According to PBEsol + Kubo-Greenwood, Rh randomly substituted for Si in orthorhombic rhodium silicide [#62] (3.0 per 100 lattice sites, or 6% of the Si sites, atoms at rest, averaged over directions) (remark: not checked against measurements; the host has few or slow carriers, so it may be off severalfold; a cell changed shape, which a film might not allow) has a residual resistivity of 223 μΩ cm and a residual resistivity per defect concentration of 74 μΩ cm per % of sites.
At the LDA + Kubo-Greenwood on PBEsol geometries level, randomly located lithium vacancy defects (V_Li) in cubic Al<sub>3</sub>Li [#221] (5.8 per 100 lattice sites, or 23% of the Li sites, atoms at rest, averaged over directions) (remark: not checked against measurements; the extrapolation to zero broadening is over 20% unsure) shows a residual resistivity of 1.4 μΩ cm and a residual resistivity per defect concentration of 0.24 μΩ cm per % of sites.
At the r²SCAN + Kubo-Greenwood on PBEsol geometries level, oxygen atoms inserted at random interstitial positions in tetragonal Ru<sub>2</sub>Al<sub>3</sub> [#139] (12.0 per 100 lattice sites, atoms at rest, averaged over directions) (remark: not checked against measurements; over 15% unsure, as the sampled cells differ; a cell changed shape, which a film might not allow) shows a residual resistivity of 73.4 μΩ cm and a residual resistivity per defect concentration of 6.1 μΩ cm per % of sites.
According to r²SCAN + Kubo-Greenwood on PBEsol geometries, chemical (antisite) disorder in cubic PdAl [#198] (long-range order parameter 0.00, where 1 is ordered and 0 random, atoms at rest, averaged over directions) (remark: not checked against measurements; the lattice partly rebuilt itself on relaxing; a cell changed shape, which a film might not allow) has a residual resistivity of 116 μΩ cm.
According to LDA + Kubo-Greenwood on PBEsol geometries, chemical (antisite) disorder in orthorhombic Al<sub>3</sub>Ni [#62] (long-range order parameter 0.00, where 1 is ordered and 0 random, atoms at rest, averaged over directions) (remark: not checked against measurements; the lattice partly rebuilt itself on relaxing; a cell changed shape, which a film might not allow) has a residual resistivity of 77.2 μΩ cm.
At the PBEsol + Kubo-Greenwood level, O randomly substituted for C in hexagonal tungsten carbide [#187] (2.9 per 100 lattice sites, or 6% of the C sites, atoms at rest, averaged over directions) (remark: not checked against measurements; over 15% unsure, as the sampled cells differ; the extrapolation to zero broadening is over 20% unsure; the cells have too few levels near the Fermi level for a sure extrapolation) shows a residual resistivity of 8.8 μΩ cm and a residual resistivity per defect concentration of 3.0 μΩ cm per % of sites.
According to LDA + Kubo-Greenwood on PBEsol geometries, Os randomly substituted for Si in cubic osmium monosilicide [#221] (6.1 per 100 lattice sites, or 12% of the Si sites, atoms at rest, averaged over directions) (remark: not checked against measurements; run without spin, though such a defect may be magnetic; spin-orbit coupling, which is left out, would probably raise it) has a residual resistivity of 153 μΩ cm and a residual resistivity per defect concentration of 25 μΩ cm per % of sites.
At the LDA + Kubo-Greenwood on PBEsol geometries level, chemical (antisite) disorder in tetragonal niobium trialuminide [#139] (D022 structure, long-range order parameter 0.50, where 1 is ordered and 0 random, atoms at rest, averaged over directions) (remark: not checked against measurements; unreliable and perhaps mostly an artifact, as the method gives even the perfect crystal a sizable resistivity; the host has few or slow carriers, so it may be off severalfold; a cell changed shape, which a film might not allow) shows a residual resistivity of 159 μΩ cm.
According to PBEsol + Kubo-Greenwood, randomly located tungsten vacancy defects (V_W) in tetragonal ditungsten nitride [#141] (6.2 per 100 lattice sites, or 9% of the W sites, atoms at rest, averaged over directions) (remark: not checked against measurements) has a residual resistivity of 130 μΩ cm and a residual resistivity per defect concentration of 21 μΩ cm per % of sites.
According to PBEsol + Kubo-Greenwood, randomly located cobalt vacancy defects (V_Co) in cubic cobalt monosilicide [#198] (6.2 per 100 lattice sites, or 12% of the Co sites, atoms at rest, averaged over directions) (remark: not checked against measurements; unreliable and perhaps mostly an artifact, as the method gives even the perfect crystal a sizable resistivity; the host has few or slow carriers, so it may be off severalfold) has a residual resistivity of 341 μΩ cm and a residual resistivity per defect concentration of 55 μΩ cm per % of sites.
At the PBEsol + Kubo-Greenwood level, Ta<sub>45</sub>Al<sub>30</sub>C<sub>25</sub> (amorphous) (melt-quenched, atoms at rest) (remark: the same calculation in r2SCAN missed its lab check on glasses; some light atoms bonded to each other; a learned potential made the glass) shows a residual resistivity of 200 μΩ cm.
At the PBEsol + Kubo-Greenwood level, C randomly substituted for N in cubic zirconium nitride [#225] (12.0 per 100 lattice sites, or 24% of the N sites, atoms at rest, averaged over directions) (remark: not checked against measurements) shows a residual resistivity of 7.0 μΩ cm and a residual resistivity per defect concentration of 0.58 μΩ cm per % of sites.
According to r²SCAN + Kubo-Greenwood on PBEsol geometries, randomly placed interstitial O atoms in RhAl [Pm-3m] (6.1 per 100 lattice sites, atoms at rest, averaged over directions) (remark: not checked against measurements) has a residual resistivity of 191 μΩ cm and a residual resistivity per defect concentration of 31 μΩ cm per % of sites.
At the r²SCAN + Kubo-Greenwood on PBEsol geometries level, Si randomly substituted for Mo in tetragonal dimolybdenum nitride [#141] (12.0 per 100 lattice sites, or 18% of the Mo sites, atoms at rest, averaged over directions) (remark: not checked against measurements; the perfect host distorts too; even the perfect host changes shape in PBEsol, so it may not keep this structure; a cell changed shape, which a film might not allow) shows a residual resistivity of 147 μΩ cm and a residual resistivity per defect concentration of 12 μΩ cm per % of sites.
At the r²SCAN + Kubo-Greenwood on PBEsol geometries level, B randomly substituted for Si in orthorhombic nickel monosilicide [#62] (12.0 per 100 lattice sites, or 24% of the Si sites, atoms at rest, averaged over directions) (remark: not checked against measurements; a cell changed shape, which a film might not allow) shows a residual resistivity of 27.5 μΩ cm and a residual resistivity per defect concentration of 2.3 μΩ cm per % of sites.
At the LDA + Kubo-Greenwood on PBEsol geometries level, Cu<sub>80</sub>N<sub>20</sub> (amorphous) (melt-quenched, atoms at rest) (remark: the same calculation in r2SCAN missed its lab check on glasses; some light atoms bonded to each other; partly a metal with trapped N2 molecules; its elements have begun to separate, so it may depend on the cell's size; not fully relaxed; a learned potential made the glass) shows a residual resistivity of 205 μΩ cm.